Simulation summary

When Fe₃Ge (Pm3̄m) ([001] axis strained uniaxially by -1%) is calculated with GGA-PBEsol, the magnetization M is 1.56 μ_B/atom. Experiment gives unstrained Fe3Ge (cubic L1_2 (ε1), Pm-3m) a saturation moment per atom of 1.65 μB (0 K). We ran sX-LDA on CuAgAl2Te4 (Aem2) (remark: doubtful: it includes the strain energy of another functional's geometry) and found that its energy relative to the ordered I4̄ structure is 44.55 meV/atom. When Cs₂SrSnGeTe₄ (Cm) (in the Cs₂SrSnGeSe₄ lattice) is calculated with GGA-PBEsol, the effective mass of electrons is 0.28 m_0. When Ge9Sn (I-4) (+0.8% biaxial strain in the (001) plane) is calculated with optPBE-vdW, the cell volume per atom is 25.5 Å³/atom. We ran vdW-DF-C09 on GePtS₂Te₂ (P3̄m1) and found that its DOS within ~0.2 eV of EF is 0.597 states/eV per atom. We ran GGA-PBEsol on RbKCdO₂ (I4mm) (+1.5% (001) biaxial strain) and found that its photon energy at which the absorption coefficient reaches 10 μm⁻¹ is 2.952 eV, its reflectance (589 nm) is 13.36 %, its 589 nm refractive index is 2.152, its absorption index k at 589 nm is 0.009, its 193 nm refractive index is 1.479 and its absorption index k at 193 nm is 0.619. When C₁₈H₁₄O₂Se₂ (P1̄) (pressurized to 1 GPa) is calculated with HSE06+D3(BJ), the calculated electronic band gap is 1.03 eV. We ran optB88-vdW on CoCl₂ (cobaltous chloride) (Fm3̄m) (remark: not the ground state) and found that its magnetization M is 1.00 μ_B/atom.